First-principles data

Crystal, Space group, Method, Remark, Result
TlY₅Se₄, "I4/m, No. 87", r2SCAN+rVV10, -, formation energy -1.76 eV/atom
(112)-oriented NaErF₄ surface, "I4₁/amd, No. 141", r2SCAN, 4f levels left out, ionization potential 9.02 eV